[PET-MAD-S 1.6 (machine-learned potential)] N3Nb2Ta in P-6m2, neutral antisite niobium on the tantalum sublattice (Nb_Ta), 24-atom cell, from the pure elements: energy of formation = -0.05 eV
[TPSS] Al9Nb2Ta in Immm, neutral hydrogen in an interstitial position (H_i), 36-atom cell (remark: doubtful: the average over energy may be far from the value at the Fermi level itself, and can even change the other way): electronic DOS in a window of about ±0.4 eV centered on the Fermi energy = 0.177 states/eV per atom
[DFT-r2SCAN] C2SiW in P3m1, (11-20) surface, 4.6 Å film: computed VBM–CBM gap = 0.00 eV
[DFT-r2SCAN] α-copper indium diselenide, substitutional silicon on the indium site (Si_In), 12.5% Si: unit-cell edge length a = 5.789 Å, unit cell dimension c = 11.60 Å, average nearest-neighbor distance at the 4-coordinate dopant site = 2.467 Å, change in average atomic volume = -1.125 %